crystal	symmetry	system	method	remark	apparent carrier density from the size of the mean Hall coefficient at 295 K [×10²² cm⁻³]	Hall mobility at 295 K per nm of mean free path [cm²/(V s)]
NiSe₇Ta₂	No. 12	crystal structure from r2SCAN, cell edges b, a, c in order of increasing length	LAK + Boltzmann transport with a constant mean free path	the same calculation in r2SCAN missed its lab check; without dispersion, so weakly bound layers or chains may lie too far apart; its Fermi surface is small, so slight doping could change this greatly; so anisotropic that a polycrystal's value can lie far from the mean	0.140	2.96